Computed values

CuMg₄Zn, (100)-oriented slab, ≈13 Å thick, Mg → Ca substitution at the outermost Mg sites / HSE / density of states within about 0.2 eV of the Fermi energy: 0.457 states/eV per atom
La2Ta2O5Se2 (I4/mmm), (101) surface, 8.0 Å film / GGA-PBEsol / density of states within about 0.2 eV of the Fermi energy: 0.407 states/eV per atom